{"formula": "2H-niobium disulfide", "case": "under 4 GPa", "xc": "GFN1-xTB (tight binding)", "electronic DOS in a window of about ±0.2 eV centered on the Fermi energy [states/eV per atom]": 1.352}
{"formula": "RhNiAl2", "sg": "P4/mmm", "case": "+1.2% uniaxial strain along [001]", "xc": "DFT-PBE", "electronic DOS in a window of about ±0.2 eV centered on the Fermi energy [states/eV per atom]": 0.427, "mean Fermi speed [10⁵ m/s]": 4.642, "strain-induced change in total energy [meV/atom]": 0.603, "uniaxial stress (tension positive) [GPa]": 1.356}